Computed values

[r2SCAN+rVV10] clean GaAs(001) beta2(2x4), reaction Zn(CH3)2(g) → ZnCH3* + CH3* (dissociative adsorption) at the two atoms of one dimer (bare As and bare As), outermost-layer dimer, 2.55 nm² slab cell: R(Zn-As) in the transition-state geometry, new bond = 2.40 Å, R(C-As) in the transition-state geometry, new bond = 2.31 Å, TS bond length of the Zn–C bond that is cleaved = 2.29 Å, lower bound on the size of the imaginary frequency along the reaction coordinate at the TS = 178 cm^-1